DFT results

Q: What does r2SCAN ΔSCF on r2SCAN+rVV10 geometries give for a Ru atom (bonded to 6 C, and to 4 W of the surface) of intact adsorbed RuCp2 on bare W(110) (coverage 0.88 per nm²) (remark: its lab check passed, but had no case like this; partly dissociated, with a bond stretched by over 18%; its calibration, in a metal, may not carry over; less sure for a transition metal in a compound)?
A: The Ru 3d5/2 BE (vs. EF, one-point calibration to experiment) is 279.81 eV.

Task: estimate the RPBE ΔSCF on r2SCAN+rVV10 geometries result for a surface Ru atom (bonded to 9 Ru, and to Cl of the adsorbate; 1.2 Å below the adsorbate-free surface's top heavy atom) beside intact adsorbed SiMeCl3 on Ru(0001)-(2×2) with 0.25 ML of O in hcp sites (areal coverage of 0.99 per square nanometer) (remark: its lab check passed, but had no case like this; at best metastable, as a reacted form is lower).
Answer: Ru 3d5/2 BE (vs. EF, one-point calibration to experiment) 279.60 eV and EB(Ru 3d5/2) − EB(substrate Ru 3d5/2) -0.39 eV